Computed values

ZnInON in Pmc2$_1$, No. 26 by r2SCAN -> d$_{NN}$(Zn–N) 1.97 Å, d$_{NN}$(In–N) 2.09 Å, d$_{NN}$(Zn–O) 2.11 Å
YPt6Al in P4/mmm by r2SCAN -> d$_{NN}$(Pt–Al) 2.72 Å, closest Pt–Pt contact distance 2.72 Å, d$_{NN}$(Y–Pt) 2.84 Å
Sr$_3$Fe$_2$MoO$_9$ in P-3m1, No. 164 by r2SCAN+U -> d$_{NN}$(Mo–O) 1.91 Å, d$_{NN}$(Fe–O) 1.92 Å, d$_{NN}$(Sr–O) 2.72 Å
FrPuF6 in R-3 by r2SCAN -> d$_{NN}$(Pu–F) 2.06 Å, d$_{NN}$(Fr–F) 3.17 Å
V$_4$C$_2$P in Cmcm, No. 63 by r2SCAN -> d$_{NN}$(V–C) 1.99 Å, d$_{NN}$(V–P) 2.32 Å
K$_2$CeThSe$_4$ in P2/m, No. 10 by r2SCAN+rVV10 -> d$_{NN}$(Th–Se) 2.94 Å, d$_{NN}$(Ce–Se) 3.01 Å, d$_{NN}$(K–Se) 3.25 Å
BaEr2CuO5 in Pnma by r2SCAN -> d$_{NN}$(Cu–O) 1.97 Å, d$_{NN}$(Er–O) 2.24 Å, d$_{NN}$(Ba–O) 2.61 Å
CuSe$_3$I in R-3m, No. 166 by r2SCAN+rVV10 -> closest Se–Se contact distance 2.38 Å, d$_{NN}$(Cu–Se) 2.39 Å, d$_{NN}$(Cu–I) 2.65 Å
BaPt$_4$Sb$_6$ in C2/c, No. 15 by r2SCAN+rVV10 -> d$_{NN}$(Pt–Sb) 2.60 Å, d$_{NN}$(Ba–Pt) 3.16 Å
Cs$_2$PdPu$_3$O$_{12}$ in C2/m, No. 12 by r2SCAN -> d$_{NN}$(Pu–O) 1.90 Å, d$_{NN}$(Pd–O) 1.97 Å, d$_{NN}$(Cs–O) 3.31 Å
Sr$_2$Pd$_5$Ag$_{12}$ in R-3m, No. 166 by r2SCAN -> d$_{NN}$(Pd–Ag) 2.73 Å, closest Pd–Pd contact distance 2.76 Å, d$_{NN}$(Sr–Pd) 3.15 Å
SbCl$_5$ in P6$_3$/mmc, No. 194 by r2SCAN+rVV10 -> d$_{NN}$(Sb–Cl) 2.31 Å